- a single Cl adatom on Al(100): r2SCAN+rVV10 adatom–Al bond length (shortest) at the most stable site 2.38 angstrom, adatom height at the lowest-energy site, relative to the outermost atom of the clean surface 1.91 angstrom, Hirshfeld spin moment (absolute value) of the adsorbed atom at its global-minimum adsorption site 0.00 Bohr magnetons